ErNiGeSi2 (010) (Cmmm, No. 65), no spin by r2SCAN -> WF 5.2 eV
La2Rh2Sn (11-3) (C2/c, No. 15) by r2SCAN -> WF 3.2 eV
BaGdSb (I4/mmm), (001) surface by r2SCAN -> WF 1.9 eV
Ir2Pb3 (11-23) (R-3c, No. 167) by r2SCAN -> WF 4.0 eV
Fe2Be (101) (I4/mcm, No. 140) by r2SCAN -> WF 4.4 eV
Sc4ZnS2 (Cmcm), (130) surface by r2SCAN -> WF 3.4 eV
Pd3Ge (301) (I4/mcm, No. 140) by r2SCAN -> WF 4.6 eV
TaCoSi (210) (Pnma, No. 62), no spin by r2SCAN -> WF 4.7 eV
EuPdHg2 (130) (Cmcm, No. 63) by r2SCAN+rVV10 -> WF 3.6 eV
BiTeSe4 (P2/m), (100) surface by r2SCAN+rVV10 -> WF 5.8 eV
Ni5O4(AsO4)2 (010) (C2/m, No. 12) by r2SCAN -> WF 4.8 eV
auricupride (Cu3Au), (110)-oriented surface by r2SCAN -> WF 4.6 eV
CuTi5S10 (01-1) (P-1, No. 2) by r2SCAN -> WF 5.1 eV
PdAl2 (211) (Fm-3m, No. 225) by r2SCAN -> WF 4.2 eV
Zr2S3 (10-1) (C2/m, No. 12) by PBEsol -> WF 4.2 eV
V7W2Mo2 (53-1) (C2/m, No. 12) by r2SCAN -> WF 4.1 eV
FeB-type manganese monoboride (210) by r2SCAN -> WF 4.9 eV
Mg2Pt4Si3 (131) (Cmce, No. 64) by r2SCAN -> WF 4.6 eV
Sr2Rh5B4 (010) (Fmmm, No. 69) by r2SCAN -> WF 2.4 eV
NaRhPb2 (170) (Cmcm, No. 63) by r2SCAN -> WF 3.5 eV
Ni4GeB (100) (P2_1/m, No. 11), no spin by r2SCAN -> WF 4.7 eV
ScFe2Si2 (001) (I4/mmm, No. 139) by r2SCAN -> WF 3.3 eV
LaPd2ZnAl (P4/nmm), (103) surface by r2SCAN -> WF 3.8 eV
Sc4AuAl3 (110) (P4/mmm, No. 123) by r2SCAN -> WF 3.8 eV